## Cu2HfGe (space group P63/mmc)
r2SCAN results
magnetic moment per atom: 0.00 μB/atom

## LaNiSn (space group Pnma)
r²SCAN+rVV10 results
magnetic moment per atom: 0.00 μB/atom

## KTi4N5 (space group R-3m)
r2SCAN results
magnetic moment per atom: 0.00 μB/atom

## Rh₄ScSi₂ (space group Pnma)
r2SCAN results
magnetic moment per atom: 0.00 μB/atom

## GeMn₂Ni₅ (space group P4/mmm)
r2SCAN results
magnetic moment per atom: 0.04 μB/atom

## Sr2CuAl7 (space group I4/mmm)
r2SCAN results
magnetic moment per atom: 0.00 μB/atom

## CPd₈ (space group Fm3̄m)
r2SCAN results
magnetic moment per atom: 0.00 μB/atom

## CuPdSr (space group Pnma)
r2SCAN results
magnetic moment per atom: 0.00 μB/atom

## Al₂C₃Ti₅ MAX phase
r2SCAN results
magnetic moment per atom: 0.00 μB/atom

## Be₃O₄Sr (space group P6̄2c)
r²SCAN+rVV10 results
magnetic moment per atom: 0.00 μB/atom

## BiGe₂Sr₂ (space group P4/mbm)
r2SCAN results
magnetic moment per atom: 0.00 μB/atom

## B₈Co₃Cu₉O₂₄ (space group P1)
r²SCAN+U results
magnetic moment per atom: 0.00 μB/atom

## CuPbS₃Y (space group Pnma)
r2SCAN results
magnetic moment per atom: 0.00 μB/atom

## Fe7Ti5O18 (space group P1)
r2SCAN results
remark: the magnetic order is undecided
magnetic moment per atom: 0.67 μB/atom

## RuP (space group Pnma)
r2SCAN results
magnetic moment per atom: 0.00 μB/atom

## CaGa₂Ni₄ (space group I4/mcm)
r2SCAN results
magnetic moment per atom: 0.00 μB/atom